Calculated properties

According to PBEsol+SOC, GdAg2Si2 (I4/mmm) has a magnetic moment of 0.00 Bohr magnetons per atom.
At the DFT-PBEsol level, HgSnAsSb (I212121) shows a heat of formation of 0.04 eV/atom.
According to rVV10, HfZr2S4Se2 (P-3m1) has a c13 of 11.42 GPa, a c33 of 42.92 GPa, a c44 of 10.27 GPa and a ν (Hill average) of 0.240.
At the DFT-HSE06 level, Ca2RhCuGa (Imm2) (external pressure of 2 GPa) (remark: without LO-TO splitting) shows a highest optical phonon frequency at Γ of 239 cm^-1.
According to DFT-r2SCAN, MgLi2SnTe4 (I-4) has a mean atomic volume of 33.1 Å^3/atom.
At the PET-OMat-S (machine-learned potential) level, RuNiSi2 (P4mm) (remark: without LO-TO splitting) shows a highest optical phonon frequency at Γ of 386 cm^-1.
According to DFT-HSE06, Al5As2Sb3 (I-4m2) ((001)-plane biaxial strain: -2%) has a calculated smallest direct gap of 1.419 eV.
According to r²SCAN0, SrCaAgSb (F-43m) (remark: doubtful) has a calculated band gap of 0.75 eV.
According to BEEF-vdW, Ba2Rh2Si3Ge3 (C2) (-0.75% uniaxial strain along [001]) has a mean atomic volume of 20.8 Å^3/atom.
At the r²SCAN+D3(BJ) level, TiMoS2Te2 (P3m1) (under +1.5% shear between [11-20] and [0001]) (remark: without LO-TO splitting) shows a highest optical phonon frequency at Γ of 402 cm^-1.
At the DFT-r2SCAN level, K3Na3H4F2 (Cm) shows an average high-frequency dielectric constant of 2.428 and a zero-frequency electronic refractive index (directional average) of 1.558.
At the PET-OMat-S (machine-learned potential) level, CdZn4SSe4 (I-4m2) shows a Hill-averaged shear modulus GH of 24.76 GPa, a Young's modulus E in the Hill approximation of 64.59 GPa, a c11 of 93.74 GPa, a c12 of 25.55 GPa, a c13 of 44.86 GPa and a c33 of 77.31 GPa.
At the DFT-r2SCAN level, Ti2V3 (Fmmm) shows a mean atomic volume of 14.8 Å^3/atom.
According to SevenNet-l3i5 (machine-learned potential), Ti2CrH2 (I4/mmm) has a heat of formation of -0.17 eV/atom.
At the DFT-PBEsol level, Rb4AuI2Cl (P2/m) shows a Debye characteristic temperature from elastic data of 114.6 K.
According to DFT-r2SCAN, Co2ZnSn (Fm-3m) ((110)-plane biaxial strain: +1.6%) has a mean atomic volume of 13.5 Å^3/atom.
According to DFT-PBEsol, Ba3S2Se (P-3m1) has a zero-frequency electronic refractive index (directional average) of 2.274 and a Δn (ne − no) of -0.003.
In experiments on InAgSe2 (I-42d), the band gap is 1.2 eV. At the DFT-HSE06 level, InAgSe2 (P2/m) shows a calculated smallest direct gap of 0.877 eV.
According to AM05+SOC, BaPdTe (P-6m2) has a heat of formation of -1.16 eV/atom.
According to DFT-PBEsol, Bi2O2S (P-3m1) has a mean atomic volume of 18.2 Å^3/atom.
At the DFT-PBEsol level, NbTiN2 (Pmc21) shows a Debye characteristic temperature from elastic data of 792.1 K.
According to DFT-r2SCAN, NbRh (Pm-3m) (remark: without LO-TO splitting) has a highest optical phonon frequency at Γ of 45 cm^-1.
According to DFT-PBEsol, Mo2P3 (P-6m2) has a mean atomic volume of 15.2 Å^3/atom.
At the DFT-PBEsol level, InSi2 (R-3m) shows an average DOS within approximately ±0.2 eV of the Fermi level of 0.265 states/eV per atom, an average band velocity magnitude at EF of 12.08 10⁵ m/s, a Hill-averaged shear modulus GH of 28.36 GPa, a Young's modulus E in the Hill approximation of 73.12 GPa, a c11 of 125.5 GPa and a c12 of 36.34 GPa.